When Ni on Si's site in diamond cubic Si (Fd-3m) (charge -1, spin 1/2, about Cs symmetry, nucleus: Si with 1 Ni at 2.27 Å and 3 Si at 2.35 to 2.39 Å, 2.27 Å from the atom with the most spin, mean of 2 alike) is calculated with DD-PBE0 on HSE06 geometries (remark: not the lowest state that a search found; the ground state is unsure; the isotropic part lacks core polarization), the ²⁹Si a_iso is -106 MHz and the ²⁹Si anisotropic hyperfine parameter b (with A∥ = a + 2b) is -12.3 MHz. When the (Vac_C + H_i) complex in 3C-carborundum (3C polytype, charge 0, spin 1/2, about C2v symmetry, nucleus: Si with 1 H at 1.63 Å and 3 C at 1.87 to 1.89 Å, with the most spin, mean of 2 alike) is calculated with r²SCAN on HSE06 geometries (remark: the isotropic part lacks core polarization), the ²⁹Si a_iso is -288 MHz and the ²⁹Si anisotropic hyperfine parameter b (with A∥ = a + 2b) is -35.1 MHz. We ran DD-PBE0 on HSE06 geometries on Au_i in low quartz (silicon(IV) oxide) (charge +2, spin 1/2, about C2 symmetry, nucleus: Si with 4 O at 1.59 to 1.66 Å, 3.33 Å from the atom with the most spin, mean of 2 alike) (remark: the isotropic part lacks core polarization) and found that its ²⁹Si a_iso is 2.87 MHz and its ²⁹Si anisotropic hyperfine parameter b (with A∥ = a + 2b) is -0.31 MHz. We ran r²SCAN on HSE06 geometries on the (P_Si + P_Si) complex in β-trisilicon tetranitride (P63/m, No. 176) (charge -1, spin 1/2, about C1 symmetry, nucleus: Si with 4 N at 1.72 to 1.74 Å, 2.59 Å from the atom with the most spin) (remark: this charge is never the stable one; the isotropic part lacks core polarization) and found that its ²⁹Si a_iso is -10.4 MHz and its ²⁹Si anisotropic hyperfine parameter b (with A∥ = a + 2b) is -2.19 MHz.